Simulation summary

TASK run on interstitial H near the interface of SiO2 on relaxed Si0.25Ge0.75(001), 1.2 Å into the amorphous SiO2 from interface 2, bonded to 1 Ge at charge +1, bonded to 1 Si at charge -1 (remark: one site in one model; shallow levels aren't counted; its rebonding leaves an atom further out short of a bond; its depth differs with its charge) finished: q(E_F = E_VBM), Si₀.₂₅Ge₀.₇₅ = 0.00 e, q (E_F at Si₀.₂₅Ge₀.₇₅ CBM) = -1 e